First-principles data

Within DFT-PBEsol, the MoAl₂(001) surface [No. 63] (9.2 Å film) is found to have a surface energy γ of 2.4 J/m².
Pd₄As [No. 114] was studied in r2SCAN+SOC (remark: doubtful: it includes the strain energy of another functional's geometry), where its formation enthalpy equals -0.3 eV per atom.
Within DFT (r2SCAN), SrMg₂Ag₄ [No. 139] is found to have a cell parameter a of 7.235 Å, a c-axis lattice parameter of 5.692 Å, a density of 6.328 g/cc, an average nearest-neighbor distance of 2.859 Å and a shortest interatomic distance of 2.796 Å.
A neutral N vacancy (3-fold site) in NaHCN2 [Pbcm] (40-atom cell, from the pure elements) was studied in MACE-MPA-0 (machine-learned potential), where its formation energy equals 1.9 eV.